First-principles data

## Cu(hfac)(vtms) adsorbed on Al-terminated θ-CuAl2(001) precovered with 1.6 hfac per nm², 1.83 nm² cell, hfac: hexafluoroacetylacetonate, vtms: vinyltrimethylsilane, SiC5H12
rev-vdW-DF2 results
remark: the surface itself rearranges; the layer rearranges into a higher form than its reference, and a lower one may exist
shortest adsorbate-to-substrate Cu–Al bond distance: 2.45 Å
shortest adsorbate-to-substrate O–Al bond distance: 1.78 Å
shortest adsorbate-to-substrate C–Al bond distance: 2.16 Å
maximum Cu-C bond length within the adsorbate: 2.15 Å
longest intra-adsorbate C-C bond length: 1.53 Å
maximum C-Si bond length within the adsorbate: 1.90 Å